Computed values

| Formula | Symmetry | Method | Film's extinction coefficient k at 248 nm | Film's refractive index n at 248 nm |
|---|---|---|---|---|
| LiYGe | P-62m | r²SCAN, with independent particles | 1.85 | 1.65 |